[PET-MAD-S 1.6 (machine-learned potential)] NaRb3H4 (C2): S-wave velocity of the polycrystalline material = 1.965 km/s, Debye temperature from elastic constants = 226.4 K
[PBEsol] Ba2ZrGeO6 (Amm2): S-wave velocity of the polycrystalline material = 3.494 km/s, Debye temperature from elastic constants = 483.7 K
[revPBE] ordered AlAs₀.₅Sb₀.₅ (No. 115): S-wave velocity of the polycrystalline material = 2.950 km/s, Debye temperature from elastic constants = 324.0 K
[LDA] TiSiO₄ (No. 65): S-wave velocity of the polycrystalline material = 5.972 km/s, Debye temperature from elastic constants = 953.2 K
[PBEsol] Ta (No. 229) (remark: doubtful): S-wave velocity of the polycrystalline material = 1.983 km/s, Debye temperature from elastic constants = 255.1 K; vs experiment: transverse speed of sound = 2 km/s (293 K), Debye temperature = 247 K (extrapolated to infinite temperature)
[GFN1-xTB (tight binding)] wurtzite GaP: S-wave velocity of the polycrystalline material = 3.248 km/s, Debye temperature from elastic constants = 380.6 K; vs experiment: GaP (F-43m): transverse speed of sound = 3.75 km/s, Debye temperature = 446 K (300 K)
[PET-OMat-S+D3(BJ) (machine-learned potential)] LiGaSe₂ (No. 40): S-wave velocity of the polycrystalline material = 1.997 km/s, Debye temperature from elastic constants = 234.9 K
[PBEsol] SnSi4 (C2/m): S-wave velocity of the polycrystalline material = 3.812 km/s, Debye temperature from elastic constants = 446.1 K